Simulation summary

Au2 Mn1 in I4/mmm, #139 by DFT (PBE) -> density of states within about 0.2 eV of the Fermi energy 0.314 states/eV per atom, ⟨vF⟩ 8.146 10⁵ m/s, spin polarization P close to the Fermi level -1.04 %, largest local magnetic moment (spin contribution) 3.867 Bohr magnetons [expt.: ordered moment 3.04 μB (tetragonal, for Mn, 290 K)]
Hg1 Na6 Sb1 in P-6m2, #187, neutral O interstitial defect, 24-atom supercell by DFT (PBEsol) -> density of states within about 0.4 eV of the Fermi energy 0.332 states/eV per atom
Br1 Cl1 Cs1 Tl1 in P4mm, #99 by HSE06@PBE -> theoretical band gap 3.69 eV
Al4 Ga1 In1 P6 in C222, #21 by GFN1-xTB (tight binding) -> compression modulus 71 GPa
ordered Mg0.5Cd0.5In2O4 in F-43m, #216 by DFT (PBEsol) -> cell volume per atom 13.4 Å^3/atom
ordered GeS0.5Se0.25Te0.25 in Cm, #8, (010) slab, d_slab = 4.0 Å by DFT (PBE) -> EA 4.03 eV
ordered W0.5Mo0.5Ge0.5Si1.5 in Amm2, #38 by PBE+rVV10L (remark: doubtful) -> density of states within about 0.2 eV of the Fermi energy 0.102 states/eV per atom
Co1 Si1 V1 in Pnma, #62, (010) slab, d_slab = 5.3 Å by r2SCAN meta-GGA -> density of states within about 0.2 eV of the Fermi energy 1.342 states/eV per atom
rutile TiO2 in P42/mnm, #136, (100) slab, d_slab = 4.6 Å by DFT (PBE) -> theoretical smallest valence-to-conduction band gap at the same k-point 3.239 eV [expt.: bulk TiO2 (rutile, P42/mnm): smallest direct gap 3.2 eV]
rutile VO2 in P42/mnm, (001) surface, 5.4 Å film by DFT-LDA -> average nearest-neighbour interatomic distance 1.779 Å, vertical distance between the film's topmost and bottommost nuclei 4.269 Å, min. internuclear distance 1.742 Å
Al, Hg substitutional, 1/27 substitution by r²SCAN+D4 -> density of states within about 0.4 eV of the Fermi energy 0.355 states/eV per atom
RuNiAl2 in P4/mmm, (110) surface, 8.4 Å film by DFT (PBEsol) -> work function φ 4.88 eV